First-principles data

trigonal Zr2PdNi3Al2 in P3m1, no. 156 by MACE-MPA-0 (machine-learned potential) → lowest zone-centre optic mode frequency (negative when imaginary) 100.5 cm⁻¹
tetragonal LaZn2P2 in I4/mmm, no. 139, constrained to the LaCu2P2 lattice by DFT-r2SCAN → mean nearest-neighbour distance 2.545 Å, average distance from the Zn site to its 4 nearest neighbors 2.409 Å
monoclinic Pt2Cu3 in C2/m, no. 12 by EAM (force field) (remark: without LO-TO splitting) → highest phonon wavenumber at q = 0 (without LO–TO splitting) 240 cm⁻¹
orthorhombic TaVPt6 in Cmmm, no. 65 by PET-OMat-S (machine-learned potential) → cell volume per atom 15.4 Å³ per atom
B6AsP3Sb2 in P1 by PBEsol+D3 (remark: doubtful: it includes the strain energy of another functional's geometry) → heat of formation -0.06 eV per atom
orthorhombic TaMoAs2 in Imm2, no. 44 by DFT-PBEsol → cell volume per atom 16.4 Å³ per atom
LiTiPtAl in F-43m by mBJ (remark: doubtful) → direction-averaged hole mass mh (harmonic mean) 1.160 m_0
monoclinic ZrSnSi2CGe3 in Cm, no. 8 by DFT-HSE06 → heat of formation 0.22 eV per atom
hexagonal Ti4C2GeCd in P-6m2, no. 187 by DFT-PBEsol → compression modulus 145 GPa
tetragonal Cs4TlBr5 in I4, no. 79 by HSE12s → cell volume per atom 47.1 Å³ per atom
tetragonal Ag2InGaSe4 in I-4, no. 82 by vdW-DF3-opt2 → cell volume per atom 26.5 Å³ per atom
orthorhombic InCu2Bi in Pmmn, no. 59 by DFT-HSE06 → cell volume per atom 20.2 Å³ per atom
orthorhombic ScZrZn2 in Amm2, no. 38 by PET-OMAD-S (machine-learned potential) → compression modulus 86 GPa
tetragonal Ti2Au3Ag in P4mm, no. 99 by PBEsol+SOC → D(E) averaged from about 0.2 eV below to about 0.2 eV above EF 0.619 states/eV per atom, largest atomic spin magnetic moment 0.295 μ_B, largest orbital moment magnitude on any atom 0.042 μ_B
CsRbH2S2 in Pm, +0.75% biaxial strain in the (100) plane by DFT-PBEsol (remark: doubtful: the differences between the cells may be largely numerical noise or rounding; without LO-TO splitting) → highest phonon wavenumber at q = 0 (without LO–TO splitting) 2569 cm⁻¹
triclinic Ba2Te2SeS in P1, no. 1 by DFT-r2SCAN → cell volume per atom 36.8 Å³ per atom
tetragonal CaCoMnGe2 in I-4m2, no. 119, ε_biax = +1% in the (001) plane by DFT-r2SCAN → magnetic moment per atom 0.98 μB/atom
cubic Cs2KCoH6 in Fm-3m, no. 225 by RPA@r2SCAN → heat of formation -0.22 eV per atom
orthorhombic Ir2PtZn4 in Cmmm, no. 65 by WC → D(E) averaged from about 0.2 eV below to about 0.2 eV above EF 0.425 states/eV per atom
orthorhombic Sr2Pd2Ag in Immm, no. 71, shear strain of +1.5% between the [010] and [100] directions by DFT-PBEsol (remark: without LO-TO splitting) → highest phonon wavenumber at q = 0 (without LO–TO splitting) 170 cm⁻¹
PtTe in R-3m, +0.8% biaxial strain in the (0001) plane by rVV10 → lowest zone-centre optic mode frequency (negative when imaginary) 78.83 cm⁻¹
tetragonal MgHfPd2 in P4/mmm, no. 123 by DFT-HSE06 → heat of formation -0.82 eV per atom
tetragonal ScPd2Si2 in I4/mmm, no. 139 by DFT-r2SCAN → cell volume per atom 16.0 Å³ per atom
famatinite (Cu3SbS4), under biaxial strain of +2.4% in the (100) plane, other dimensions fixed by WC → D(E) averaged from about 0.2 eV below to about 0.2 eV above EF 0.256 states/eV per atom
monoclinic Bi2Sb2SSeTe4 in Cm, no. 8 by rVV10 (remark: doubtful: the gap is so narrow that the bands may be inverted) → direction-averaged hole mass mh (harmonic mean) 0.139 m_0
orthorhombic GaBiS4 in Cmmm, no. 65 by PBEsol+D3(BJ) → theoretical E_gap 0.00 eV
tetragonal Mg3SnTe4 in I-42m, no. 121 by DFT-r2SCAN → electron effective mass m* 0.53 m_0
triclinic CsVOBrCl3 in P1, no. 1, ε_biax = -2% in the (100) plane by DFT (LDA) → cell volume per atom 24.6 Å³ per atom
trigonal CsYCdBr6 in P312, no. 149 by DFT-PBEsol → Hill shear modulus 4.36 GPa, E_VRH 11.71 GPa, single-crystal elastic constant C11 23.44 GPa, single-crystal elastic constant C12 11.98 GPa, single-crystal elastic constant C13 9.61 GPa
rutile VO2 by OFR2 → theoretical E_gap 0.00 eV; vs experiment: VO2 (phase not stated): band gap 0.6 eV (insulating phase)
orthorhombic CdHg4STe4 in Imm2, no. 44 by PET-OMat-S (machine-learned potential) → Hill shear modulus 13.98 GPa, E_VRH 37.00 GPa, Hill-averaged Poisson ratio 0.323, longitudinal sound velocity vl (polycrystalline) 2.766 km/s, polycrystalline transverse sound velocity 1.415 km/s, Debye temperature from elastic constants 144.8 K
tetragonal PtCu2Al in P4/mmm, no. 123 by vdW-DF → cell volume per atom 14.1 Å³ per atom